* hydroxyl-covered monoclinic HfO2(-111) with OH densities of 2.3 nm⁻² (terminal) and 2.3 nm⁻² (bridging), surface Hf atom (bonded to 6 O, and to C of the adsorbate; 1.6 Å below the adsorbate-free surface's top heavy atom) beside intact adsorbed RuCp2, surface coverage 0.76 nm⁻²: HSE06 ΔSCF on r2SCAN+rVV10 geometries (remark: its lab check passed, but had no case like this; less sure, as electrons probably drifted into a level that the hole pulls down; less sure for a transition metal in a compound) Hf 4f7/2 binding energy shift relative to the substrate peak 0.29 eV